Formula; Space group; Case; Theory; Remark; Result
alpha-quartz SiO2; P3221; S on O's site next to interstitial Na, charge 0, spin 1/2, about C1 symmetry, nucleus: Si with 4 O at 1.59 to 1.62 Å, 3.14 Å from the atom with the most spin; PBEsol on HSE06 geometries; the isotropic part lacks core polarization; "isotropic ²⁹Si hyperfine coupling a -52.8 MHz; axial ²⁹Si hyperfine coupling b (A∥ = a + 2b) -2.73 MHz"
amorphous 1:4:1 indium-gallium-zinc oxide; -; "O atom (bonded to 2 Ga and 1 Zn; 3.93 Å from the defect) at interstitial H (charge +1; as a hydroxyl; nearest metals Ga at 2.2 Å, Zn at 2.4 Å, Ga at 2.7 Å, In at 2.8 Å and In at 2.9 Å)"; LAK on r2SCAN geometries; "such values missed their lab check; a learned potential made the glass"; quadrupole coupling C_Q of ¹⁷O 4.70 MHz
reaction Al(CH3CH(CH2)CH3)(CH3)* → Al(CH3)* + CH3CH(CH2)CH3* on Al-terminated D023-ZrAl3(110); -; -; optB88-vdW//rev-vdW-DF2; "the same calculation in rev-vdW-DF2 missed its lab check; no saddle, as the path falls straight to the products; the top lies below the separated reactants or products"; energy of the proposed path's top above the adsorbed reactant -0.02 eV
(OH + H)/Si0.5Ge0.5(100) (one Si–OH and one Ge–H per dimer, alternate sides of the row); -; etch step (*Ge)2(*GeH)Si(OH) + H2O(g) → (*Ge)(*GeH)Si(OH)2 + *GeH (H2O breaking the Si-Ge back bond), central Si with r(Si–O) = 1.66 Å and r(Si–Ge) = 2.38, 2.39, 2.46 Å before reaction, scissile bond 2.39 Å, A_cell = 1.22 nm²; transition-state theory on r2SCAN+rVV10; "this method missed its lab check on barriers; one random arrangement of the alloy"; "log10 of the rate of crossing the barrier in s⁻¹ (from the gas at 1 Torr, per free site, 25 °C) -12.8; log10 of the rate of crossing the barrier in s⁻¹ (from the gas at 1 Torr, per free site, 250 °C) -6.7; log10 of the rate of crossing the barrier in s⁻¹ (from the gas at 1 Torr, per free site, 600 °C) -3.4; log10 of the rate constant of crossing the barrier in s⁻¹ (from the adsorbed state, 25 °C) -12.7; log10 of the rate constant of crossing the barrier in s⁻¹ (from the adsorbed state, 250 °C) -2.3; log10 of the rate constant of crossing the barrier in s⁻¹ (from the adsorbed state, 600 °C) 3.2"
lone Os ad-atom on Ta(110); -; -; GGA-PBEsol; the same calculation in r2SCAN+rVV10 missed its lab check on barriers; hopping diffusion barrier in the easiest direction 0.849 eV
antipolar orthorhombic (Pbca) Hf0.5Zr0.5O2 with uncompensated vacancies on 1.56% of the O sites; -; clamped to the polar phase's (111) plane at 0% biaxial strain, in its own lowest orientation, one quasi-random Hf16Zr16O63 cell; GGA-PBEsol; not checked against measurements; "shortest edge of the pseudocubic cell 5.017 Å; middle edge of the pseudocubic cell 5.050 Å; longest edge of the pseudocubic cell 5.236 Å"
AlN in the flat-layer P6_3/mmc-type hexagonal structure (planarity imposed), with Zn on 16.7% and Zr on 16.7% of cation sites; -; wz (0001) in-plane lattice, ε_∥ = +3%, 1 SQS, Al32Zn8Zr8N48; HSE06 on r2SCAN+rVV10 geometries; not checked against measurements; energy relative to the wurtzite film 150.3 meV per formula unit
noncentrosymmetric orthorhombic Pca2₁ polymorph of ZrO2; -; (011) orientation, +1% biaxial strain, uniform P reversal, polar ↔ spacer layer exchange; r²SCAN; not checked against measurements; "switching barrier 42.1 meV per formula unit; spontaneous polarization (half the charge switched along c) 48.7 μC/cm²"
HfN (hafnium(III) nitride); Fm-3m; freestanding (110) thin film (t = 0.64 nm), 4-layer slab; RPBE on rescaled r2SCAN geometries; "functionals differ widely on its moments; another spin state competes"; "largest atomic magnetic moment 0.34 μB; lowest atomic magnetic moment (negative if opposed to the largest) -0.01 μB; net sum of the atomic magnetic moments (per 8-atom cell) 0.70 μB"
diamond-cubic Ge; Fd-3m; As on Ge's site next to a vacancy of Ge, at the measured lattice, charge 0, spin 1/2, about Cs symmetry, nucleus: Ge with 4 Ge at 2.44 to 2.47 Å, 4.19 Å from the atom with the most spin, mean of 2 alike; PBEsol on HSE06 geometries; "probably depends on the cell's size; sensitive to the k-mesh; rough, as it's sensitive to the k-mesh; the isotropic part lacks core polarization"; "isotropic ⁷³Ge hyperfine coupling a -6.14 MHz; axial ⁷³Ge hyperfine coupling b (A∥ = a + 2b) -1.93 MHz"
fluorine interstitial defect in a-Ga-Zn-O, Ga/Zn = 1/1; -; -; HSE06 (relaxed in HSE06); "a learned potential made the glass; not checked against measurements; a lower hop is often missed; one hop doesn't show how mobile it is"; standard deviation over sites of the lowest single-hop barrier (charge -1, F moves to another place) 0.47 eV
hydroxylated anatase TiO2(001) surface with a terminal OH density of 4.7 nm⁻²; -; reaction O-H* + MgCp2 → O-Mg(C5H5)* + CpH (first ligand exchange), periodic surface cell, 1.28 nm²; r2SCAN+rVV10; charge probably enters the slab's conduction band, so it's sensitive to the k-mesh and method; zero-point correction to the transition-state energy (relative to the separated reactants) -0.02 eV
CH3OH* → CH2OH* + H* on acac-precovered Rh(211) (1.7 acac/nm²); -; 1.78 nm² cell, acac: acetylacetonate; rev-vdW-DF2; "this method missed its lab check on clean surfaces' barriers; the barrier may be too high, as the path starts above the reactants' lowest state; the clean surface's cell may differ in width"; energy of the transition state less that on the clean surface, both relative to the gas 0.04 eV
aniline adsorbed on GaN(0001), with three Cl for every four top Ga atoms; -; coverage 0.95 per nm², intact; RPBE-D3//r2SCAN+rVV10; "not checked against measurements; the slab has an unscreened polarization field; a bond of the surface opens"; adsorption energy (negative if bound) -0.55 eV
Cl-terminated Si(100)-(2×1), one Cl per dimer atom; -; "etch step (*Ge)(*Si)(*SiCl)SiCl + Cl(g) → (*Si)(*SiCl)SiCl2 + *Ge• (Cl• breaking the Si-Ge back bond, from the Si side; Ge in place of one of the site's Si neighbours), 1.18 nm^2 surface supercell"; rev-vdW-DF2//r2SCAN+rVV10; "r2SCAN+rVV10 missed its lab check on barriers; its electronic state is in doubt; other bonds change too; semilocal DFT tends to lower or remove radicals' barriers; the etchant has already bound at the start; the path was followed in a higher electronic state; the saddle may be that of another motion"; "activation barrier (from an intermediate) 0.28 eV; overall barrier (largest rise from any state to a later one) 0.28 eV"
reaction Ir(cod)(Cp)* → Ir(cyclo[CCH2CH2CHCHCH2CH2CH])(Cp)* + H* on Ir(211) precovered with 7.7 CO per nm²; -; 1.82 nm² cell, cod: 1,5-cyclooctadiene; r2SCAN+rVV10//rev-vdW-DF2; "the same calculation in rev-vdW-DF2 missed its lab check on clean surfaces' barriers; the clean surface was searched harder than the layer; it binds differently on the clean surface"; energy of the transition state less that on the clean surface, both relative to the gas 2.03 eV
the reaction CH2C(O)O* + O* → CHC(O)O* + OH* on Pt(111); -; -; r2SCAN+rVV10//rev-vdW-DF2; the same calculation in rev-vdW-DF2 missed its lab check; activation barrier from the separately adsorbed reactants 1.62 eV
HfO2; Pca21; Si on Hf's site next to Zr on Hf's site, charge -1, C1 symmetry; PBEsol at r2SCAN's lattice; -; mean distance from Si to 3 O neighbours (for the defect's Si) 1.718 Å
pristine Re(0001); -; ordered monolayer of the thiol C10H5F17S (R-SH → RS* + ½ H2, R = 1H,1H,2H,2H-perfluorodecyl), 3.81 × 10¹⁴ molecules/cm², 1 per cell; rev-vdW-DF2; "this kind of calculation missed its lab check; such tilts were far too large"; tilt of the tails from the surface normal 13 degrees
HfO2 on SiO2 (both amorphous); -; "O atom (bonded to 1 Si at 1.59 Å and 1 Hf at 2.08 Å with an angle of 131°; 2.5 Å from the defect's centre; 0.5 Å into the amorphous SiO2 from the interface) at interstitial H (charge -1; 0.4 Å into the amorphous SiO2 from the interface) in a stack"; r2SCAN ΔSCF on HSE06 geometries; "atoms' shifts narrowly missed their lab check; one small model of the interface; includes a wider rearrangement of the stack"; core-level O 1s binding-energy shift (relative to the same atom without the defect) -0.15 eV
beta-trisilicon tetranitride; P6_3/m; Rh-for-Si substitution (RhSi), charge 0, spin 1/2, about Cs symmetry, nucleus: Si with 4 N at 1.71 to 1.72 Å, 3.11 Å from the atom with the most spin; r2SCAN on HSE06 geometries; the isotropic part lacks core polarization; "isotropic ²⁹Si hyperfine coupling a -11.1 MHz; axial ²⁹Si hyperfine coupling b (A∥ = a + 2b) -1.72 MHz"
silicon–hydrogen bond scission in Si(OH)3-H on reaction with NH2O⁻ under aqueous conditions; -; 3 added explicit waters, c(etchant) = 1 mol/L, along the associative path; ωB97M-V/C-PCM//B3LYP-D4; "this method missed its lab check; in ωB97M-V/SMD it lies below a neighboring minimum, so is no barrier from that side"; Gibbs energy of the third transition state relative to the separated reactants (H transfer, 25 °C) 0.7 kJ/mol
free-standing Hf0.5Zr0.5O2 slab (parent phase: polar orthorhombic Pca21, orientation: (011), cation layers: 8); -; P ∥ c, alt. Hf/Zr planes, O swapped for 2 F on both sides, 3× per side per 37 Å²; LDA on r2SCAN+rVV10 geometries; not checked against measurements; vacuum level at the polarization's positive face minus that at its negative face -0.32 eV
amorphous indium-zinc oxide (1:3 In:Zn); -; "Zn atom (bonded to 4 O; 2.46 Å from the defect) at interstitial H (charge +1; as a hydroxyl; nearest metals Zn at 2.3 Å, Zn at 2.5 Å, Zn at 2.5 Å, Zn at 2.5 Å and In at 2.6 Å)"; HSE06 on r2SCAN geometries; "such values missed their lab check; a learned potential made the glass"; quadrupole coupling C_Q of ⁶⁷Zn 51.5 MHz